Simulation summary

We ran GGA-PBEsol on MgPb2Sn3Te5Se (Cm) and found that its energy of formation is -0.4 eV/atom.

We ran HSE06 hybrid DFT on NaLiZnTe₂ (I4̄m2, #119) and found that its calculated smallest direct gap is 2.175 eV.

When Bi2Sb4O8BrCl (I4/mmm) (on the lattice of In2Sb4O8BrCl) is calculated with r2SCAN meta-GGA, the hole mass (harmonic mean over directions) is 0.624 m_e, the shear modulus (Hill average) is 51.50 GPa, the Young's modulus (Hill average) is 133.6 GPa, the elastic constant C11 is 271.1 GPa and the elastic constant C12 is 69.10 GPa.

We ran MACE-MPA-0 (machine-learned potential) on ordered AgCNTe₀.₇₅S₀.₂₅ (Pm, #6) ((001) plane strained biaxially by +1.5%) and found that its energy relative to the unstrained cell is 0.940 meV/atom and its mean in-plane stress, positive in tension is 0.373 GPa.

When Ga₂Al₄P₅As (P3m1, #156) is calculated with PET-OMAD-S (machine-learned potential), the lowest optical phonon at the zone centre (negative if imaginary) is 48.27 cm⁻¹.

We ran HSEsol on KGaBr₆ (P1, #1) and found that its calculated band gap is 3.3 eV.

When CuAgBiO₃ (Pc, #7) is calculated with GGA-PBEsol, the lattice constant a is 6.147 Å, the lattice constant b is 5.910 Å, the lattice constant c is 10.74 Å, the density is 8.501 g/cm³, the mean distance to the nearest neighbour is 2.035 Å and the β of the conventional cell is 120.9 °.

When LiBaTeF (P4/nmm) is calculated with r2SCAN meta-GGA, the mean electron mass is 0.50 m_e.

We ran EAM (force field) on MoCoNi₂ (P4/mmm, #123) and found that its volume is 12 Å³/atom.

When Al7P4Sb3 (R3m) is calculated with MACE-MPA-0 (machine-learned potential), the bulk modulus is 73 GPa.

We ran GGA-PBEsol on ordered Cs₀.₅Rb₀.₅NaCdO₂ (C2, #5) ((001) biaxial strain, ε∥ = +2.4%, ε⊥ = 0) and found that its hole mass (harmonic mean over directions) is 1.217 m_e, its energy relative to the unstrained cell is 6.474 meV/atom and its mean in-plane stress, positive in tension is 2.368 GPa.

When CrRhGa (P3m1, #156) is calculated with MACE-MPA-0 (machine-learned potential), the volume is 14 Å³/atom.

When SiCl₂F₃I (Cmce, #64) (at 0.5 GPa) is calculated with rVV10, the calculated band gap is 1.8 eV.

When Y₄CoCuS₂ (Amm2, #38) ((001) plane strained biaxially by -1.5%) is calculated with SevenNet-0 (machine-learned potential), the energy relative to the unstrained cell is 4.046 meV/atom and the mean in-plane stress, positive in tension is -2.119 GPa.

When CdZn3S3Se (Cm) is calculated with GW (G0W0 from HSE06), the calculated band gap is 3.1 eV.

We ran GGA-PBEsol on ordered Ta₀.₅Nb₀.₅Zn₂Tl (P4/mmm, #123) ((110) plane strained biaxially by -0.5%) and found that its density of states within about 0.4 eV of the Fermi level is 0.310 states/eV per atom, its energy relative to the unstrained cell is 0.753 meV/atom and its mean in-plane stress, positive in tension is -1.229 GPa.